r²SCAN molecular dynamics gives the recoil ejection of F from the surface of initially clean Mo(110) surface with F at a coverage of 14.3 × 10¹⁴ cm⁻² (fluorine at the very top of the slab, attached through 2 F–Mo bonds, recoiling perpendicularly outward, 0 K, 0.84 nm² cell) (remark: this method missed its lab check on differences between elements' cohesive energies) a threshold recoil energy of 5.35 eV and a ratio of the threshold recoil energy to the frozen-atom removal energy of 1.04.
r²SCAN molecular dynamics gives the recoil ejection of HfF5 from the surface of clean amorphous HfO$_{2}$ after replacing O with 2 F at 7.5 nm⁻² (whole-group outward normal kick of HfF$_{5}$ (shared ligands counted), surface bonds 2 Hf-F + 4 F-Hf, Hf depth 1.82 Å below the highest atom, 1.19 nm² cell at 0 K) (remark: not checked against measurements; it probably comes clear as an ion, and the cost of making it neutral is counted; may be off, as the trajectory didn't conserve energy well; a learned potential made the glass; the threshold for a recoil of one of its atoms alone could be quite different) a threshold recoil energy of 16.3 eV and a ratio of the threshold recoil energy to the frozen-atom removal energy of 1.13.